monoclinic HfO2 (P21/c), Zr on Hf's site next to a vacancy of O, charge +1, spin 1/2, on the O site with 3 Hf at a mean 2.08 Å, about C1 symmetry | hybrid DFT (HSE06) | net spin on all the Hf atoms: 0.37 electrons | net spin on all the O atoms: 0.34 electrons | net spin on all the Zr atoms: 0.29 electrons